Calculated properties

Crystal	Case	Functional	Remark	Distance between the top and bottom atomic planes [Å]	2D polarization Pz (+z upward, normal to the layers) [pC/m]	Electric potential of the vacuum above relative to the vacuum below [V]
CuLaP2Se6 (monolayer, CuInP2S6-type)	relaxed from a polar start, dipole up	r²SCAN+rVV10	not checked against measurements; another form is lower than the polar one	3.54	0.160	0.018